At the r²SCAN+rVV10 level, a C atom (bonded to H, N and 2 C; one of 2 alike) of intact adsorbed SiH3(NiPr2) on clean anatase TiO2(101) (θ = 0.86 nm⁻²) shows a carbon–hydrogen bond length of 1.09 angstrom, a carbon–nitrogen bond length of 1.48 angstrom, a lower end of the C–C bond-length range of 1.52 angstrom, a longest C–C bond of 1.53 angstrom and a height h above the top non-H atom of the adsorbate-free slab of 3.8 angstrom.
According to HSE06 on r²SCAN+rVV10 geometries, one monolayer of Si2SSe in the SnS structure type, oriented with Si,S above and Si,Se below (after relaxation of an initially polar structure) (remark: not checked against measurements; another form is lower than the polar one) has a 2D polarisation P∥ parallel to the layer of 620 pC/m, an electrostatic potential difference (top vacuum minus bottom vacuum) of -0.022 V and an effective charge from the dipole moment per metal atom divided by its polar displacement of 4.0 e.
At the HSE06//r²SCAN+rVV10 level, initially bare GaN(10-10), after replacing 1.0 N per nm² by 3 Br each (A = 0.99 nm² per surface cell) shows an E_HOMO of the slab's top half (vs. vacuum level) of -7.40 eV and a CBM of the slab's upper half vs. vacuum of -3.78 eV.
At the r²SCAN molecular dynamics level, the recoil ejection of Cl from the surface of aminated monoclinic HfO2(001), with 3.8 bridging NH2 and 3.8 bridging OH per nm², then modified (added HCl: 1.9 per nm²) (outward normal impulse on the chlorine atom, bound to the surface via 2 hafnium neighbors and recessed 0.96 Å from the highest atom, recoil energy 6.975 eV, one trajectory in a 1.06 nm² cell at 0 K) shows a site-projected magnetic moment of the Cl (atomic spheres) at 65.68 fs of 0.00 μ_B, a site-projected magnetic moment of the Cl (atomic spheres) at 77.68 fs of 0.00 μ_B, a site-projected magnetic moment of the Cl (atomic spheres) at 89.68 fs of 0.00 μ_B and a site-projected magnetic moment of the Cl (atomic spheres) at 101.68 fs of 0.00 μ_B.
According to r2SCAN, the point defect K_Si in tantalum disilicide (#180) (chemical potentials bounded by the elemental phases or spontaneous vacancy formation, competing compounds not considered) (remark: not checked against measurements) has a dissolution energy of K from bulk K (Ta-rich) of 6.04 eV and a dissolution energy of K from bulk K (Si-rich) of 6.73 eV.
At the optB86b-vdW on r²SCAN geometries level, the point defect Na_i in divanadium nitride (#162) (remark: not checked against measurements) shows a solution energy of Na relative to bulk Na of 7.02 eV.
At the r²SCAN+rVV10 level, a bilayer of WSSe (Se-W-S from the bottom) on WSSe (S-W-Se from the bottom) with its upper layer shifted 5/12 of the cell's long diagonal from AbA AbA stacking (at -4% biaxial strain, sites lettered from the bottom, anions in capitals, AbA BcB is at 1/3) (remark: not checked against measurements) shows an energy relative to AbA BcB stacking of 5.91 meV per unit cell, a vertical distance between the nearest atomic planes of adjacent layers of 3.432 angstrom and a dipole potential step (upper vacuum relative to lower vacuum) of -13.8 mV.
According to r2SCAN, Mg_Al-Cu_i in α-aluminum(III) oxide (#167) (ground-state configuration in each charge state) (remark: the supercell may bias an open shell's anisotropy; not checked against measurements) has a strain derivative of the defect formation energy, dE_f/dε, for biaxial tension in the (001) plane, q = +1, EF at the VBM of -103 meV/%, a minimum ∂E_form/∂ε over orientations, uniaxial tension along [100] with lateral relaxation, charge state +1, Fermi level at Ev of -55 meV/% and an upper limit over orientations of the formation energy vs. tensile strain slope, uniaxial stress along [100], charge +1, Fermi energy at the valence band edge of -7 meV/%.